Simulation summary

Compound; Symmetry; Method; Remark; Result
orthorhombic BiScO4; Cmmm; a learned potential, at 300 K with vibrations, on a structure that the potential relaxed and DFT didn't; -; volume at 300 K with vibrations by a learned potential 12.68 Å³ per atom
hexagonal Co3Si; P63/mmc; revTPSS; -; bulk modulus 285 GPa
ZrTi2S; Cmcm; r2SCAN meta-GGA; -; "shear modulus 86 GPa; Young's modulus 216 GPa"
monoclinic Zn2Ge2As3P; C2; r2SCAN meta-GGA; -; bulk modulus 73 GPa
tetragonal ScTi2Al5; I4/mmm; the RPA on formation and cohesion (on r2SCAN's orbitals); from hcp Ti; formation energy by the RPA -0.446 eV per atom
cubic Bi2Pt2O7; Fd-3m; HSE06 hybrid DFT; -; calculated band gap 2.09 eV
Ba7SrTi8O24; I4mm; r2SCAN+U; -; volume 12.8 Å³/atom
monoclinic Al2Si2O7; C2/c; DD-r2SCANH; -; calculated band gap 9.53 eV